Within r2SCAN meta-GGA, an O atom (bonded to 2 Ga and 1 Zn; 2.69 Å from the defect) at an O vacancy holding one H (charge +1; as H on metal; the missing O was bonded to 2 Ga and 2 Zn; nearest metals Zn at 1.7 Å, Ga at 1.9 Å, Ga at 2.3 Å, Zn at 2.4 Å and Ga at 3.4 Å) in amorphous In-Ga-Zn oxide (In:Ga:Zn = 1:3:2) (remark: not checked against measurements; a learned potential made the glass; without the cell's charged background, about 0.2 eV higher per unit of positive charge; with the core hole its sign may differ) is found to have an initial-state oxygen 1s core-electron binding energy minus its mean value in the film without defects of 0.08 eV and a ΔEB(O 1s, initial state) with respect to the same site in the defect-free cell of -0.09 eV.
Within harmonic transition-state theory on r²SCAN+rVV10//rev-vdW-DF2, the decomposition of surface-bound (CH₃)₂NNH₂ to surface-bound CH₃N(CH₂)NH₂ and H on Rh(111) with 9.9 coadsorbed CO per nm² (in-plane cell area 1.01 nm²) (remark: the same calculation in rev-vdW-DF2 missed its lab check on clean surfaces' barriers; the layer rearranges into a higher form than its reference, and a lower one may exist; any barrier to entering the layer is left out; the slab's lower magnetic state isn't used; may be too fast, as any rise to the separated fragments isn't counted) is found to have a log₁₀ of the reaction probability per gas-surface collision at 300 °C, without blocking by the layer of 0.0.
H loss from N(CH₃)₂* to give CH₃NCH₂* and H* on the Al-terminated (110) facet of Al₃Ti already carrying 11.4 C adatoms per nm² (in-plane cell area 1.4 nm²) was studied in harmonic transition-state theory on optB88-vdW//rev-vdW-DF2 (remark: the same calculation in rev-vdW-DF2 missed its lab check on clean surfaces' barriers; the surface itself rearranges; the barrier may be too high, as the path starts above the reactants' lowest state; may include a further rebuilding of the surface), where its log10 of the reverse rate coefficient in s⁻¹ per surface site at 300 °C, for unit coverages of the reacting species equals 6.1.
Within rev-vdW-DF2, the reaction Sc(Me-amd)Cp2* → Sc(Me-amd)(Cp)* + (Cp)* on Al/Sc-terminated Al3Sc(111) (Me-amd: N,N'-dimethylacetamidinate) (remark: this method puts whole depositions too far uphill) is found to have a reaction energy with each species adsorbed separately of -1.14 eV.